DFT results

Within r2SCAN meta-GGA, ordered Ba<sub>1.5</sub>Sr<sub>0.5</sub>PaN<sub>3</sub> (space group No. 12) is found to have a minimum protactinium–nitrogen bond distance d<sub>min</sub> of 2.14 Å, a minimum barium–nitrogen bond distance d<sub>min</sub> of 2.66 Å and a minimum strontium–nitrogen bond distance d<sub>min</sub> of 2.69 Å.

Within r2SCAN meta-GGA, Ba3Pd4In7 (space group C2/m) is found to have a minimum palladium–indium bond distance d<sub>min</sub> of 2.74 Å and a minimum barium–palladium bond distance d<sub>min</sub> of 3.25 Å.

Within r2SCAN meta-GGA, DyVO4 (space group I41/amd) is found to have a minimum vanadium–oxygen bond distance d<sub>min</sub> of 1.71 Å and a minimum dysprosium–oxygen bond distance d<sub>min</sub> of 2.30 Å.

Ba<sub>2</sub>Pt<sub>3</sub>AuSn<sub>4</sub> (space group No. 115) was studied in r2SCAN meta-GGA, where its minimum platinum–tin bond distance d<sub>min</sub> equals 2.70 Å, its minimum gold–tin bond distance d<sub>min</sub> equals 2.75 Å and its minimum barium–platinum bond distance d<sub>min</sub> equals 3.56 Å.

Within r2SCAN meta-GGA, Ti3Pd2Cu2As4 (space group Pm) is found to have a minimum copper–arsenic bond distance d<sub>min</sub> of 2.36 Å, a minimum palladium–arsenic bond distance d<sub>min</sub> of 2.44 Å and a minimum titanium–arsenic bond distance d<sub>min</sub> of 2.52 Å.

Within r2SCAN+rVV10, Rb<sub>2</sub>CdGeCl<sub>6</sub> (space group No. 225) is found to have a minimum cadmium–chlorine bond distance d<sub>min</sub> of 2.59 Å, a minimum germanium–chlorine bond distance d<sub>min</sub> of 2.60 Å and a minimum rubidium–chlorine bond distance d<sub>min</sub> of 3.67 Å.

Ag2Cr3NbS8 (space group C2) was studied in r2SCAN meta-GGA, where its minimum niobium–sulfur bond distance d<sub>min</sub> equals 2.37 Å, its minimum chromium–sulfur bond distance d<sub>min</sub> equals 2.40 Å and its minimum silver–sulfur bond distance d<sub>min</sub> equals 2.44 Å.

Within r2SCAN meta-GGA, Eu<sub>2</sub>Co<sub>12</sub>P<sub>7</sub> (space group No. 174) is found to have a minimum cobalt–phosphorus bond distance d<sub>min</sub> of 2.12 Å and a minimum europium–phosphorus bond distance d<sub>min</sub> of 2.83 Å.

Sr<sub>2</sub>Ca<sub>2</sub>Mg (space group No. 139) was studied in r2SCAN meta-GGA, where its minimum strontium–magnesium bond distance d<sub>min</sub> equals 3.61 Å and its first-neighbor distance r(Ca–Ca) equals 3.90 Å.

ordered Hf<sub>0.5</sub>ZrTi<sub>0.5</sub>Cu (space group No. 99) was studied in r2SCAN meta-GGA, where its minimum titanium–copper bond distance d<sub>min</sub> equals 2.64 Å, its minimum hafnium–copper bond distance d<sub>min</sub> equals 2.79 Å and its minimum zirconium–copper bond distance d<sub>min</sub> equals 2.88 Å.

Within r2SCAN meta-GGA, Y8Ti (space group I4/mmm) is found to have a first-neighbor distance r(Y–Y) of 3.43 Å and a minimum yttrium–titanium bond distance d<sub>min</sub> of 3.48 Å.

Within r2SCAN meta-GGA, Mg<sub>2</sub>Ag<sub>7</sub>InSb<sub>2</sub> (space group No. 65) is found to have a minimum magnesium–silver bond distance d<sub>min</sub> of 2.84 Å, a first-neighbor distance r(Ag–Ag) of 2.85 Å, a minimum silver–antimony bond distance d<sub>min</sub> of 2.91 Å and a minimum silver–indium bond distance d<sub>min</sub> of 2.96 Å.

Within r2SCAN meta-GGA, Cu2MnGeS4 (space group I-42m) is found to have a minimum germanium–sulfur bond distance d<sub>min</sub> of 2.25 Å, a minimum copper–sulfur bond distance d<sub>min</sub> of 2.29 Å and a minimum manganese–sulfur bond distance d<sub>min</sub> of 2.42 Å.

Within r2SCAN meta-GGA, CaRh2In (space group P4/mmm) is found to have a minimum calcium–rhodium bond distance d<sub>min</sub> of 2.83 Å and a minimum rhodium–indium bond distance d<sub>min</sub> of 2.83 Å.

Within r2SCAN meta-GGA, Sr2ScHO3 (space group P4/nmm) is found to have a minimum scandium–oxygen bond distance d<sub>min</sub> of 1.99 Å, a minimum strontium–oxygen bond distance d<sub>min</sub> of 2.40 Å and a minimum scandium–hydrogen bond distance d<sub>min</sub> of 2.51 Å.

Within r2SCAN meta-GGA, Ba<sub>4</sub>TiSn<sub>3</sub>Si<sub>12</sub>O<sub>36</sub> (space group No. 149) is found to have a minimum silicon–oxygen bond distance d<sub>min</sub> of 1.61 Å, a minimum titanium–oxygen bond distance d<sub>min</sub> of 1.95 Å, a minimum tin–oxygen bond distance d<sub>min</sub> of 2.04 Å and a minimum barium–oxygen bond distance d<sub>min</sub> of 2.76 Å.